| Formula | Space group | Case | Theory | Remark | Result | experiment |
|---|---|---|---|---|---|---|
| Zr2Se | P63/mmc | - | r²SCAN | - | cell parameter a 3.510 Å; unit cell dimension c 12.34 Å; theoretical density 6.596 g/cm3; average nearest-neighbor distance ⟨dNN⟩ 2.774 Å; shortest interatomic distance 2.774 Å | - |
| indium germanate | I41/amd, tetragonal | molybdenum dopant on an indium site, substituted fraction x = 1/8 | DSH | doubtful | theoretical maximum gap around the Fermi energy 2.411 eV | undoped In2Ge2O7 (C2/m): band gap 4.43 eV |